First-principles data

Formula & Space group & System & Functional & ¹⁷O A-tensor eigenvalue of smallest magnitude [MHz] & Oxygen-17 hyperfine interaction tensor eigenvalue with the middle absolute value [MHz] & Largest-magnitude principal value of the ¹⁷O hyperfine tensor [MHz] & Core contribution to the ¹⁷O Fermi contact term [MHz] \\
\hline
monoclinic HfO2 & P21/c & W on Hf's site next to Zr on Hf's site, charge 0, spin 1, about C1 symmetry, nucleus: O with 1 W at 2.13 Å and 3 Hf at 2.14 to 2.25 Å, 2.13 Å from the atom with the most spin & HSE06 hybrid DFT & 0.41 & 4.25 & -5.55 & 1.31 \\
monoclinic ZrO$_{2}$ & P2$_{1}$/c, No. 14 & aluminum-on-zirconium substitution adjacent to a nitrogen-on-oxygen substitution, charge +3, spin 1/2, on the O site with 3 Zr at a mean 2.09 Å, about C1 symmetry, nucleus: O with 1 N at 1.35 Å and 2 Zr at 2.19 to 2.31 Å, 1.35 Å from the atom with the most spin & HSE06 hybrid DFT & 8.51 & 10.9 & -52.7 & 14.5 \\